Computed values

high-temperature La2WO6, point defect Zr_La, site 2a at 0 0.04 0, in the growth that favours it most by r2SCAN with HSE06 band edges (remark: further charges may be stable) → formation energy (E_F = E_g/2) -0.73 eV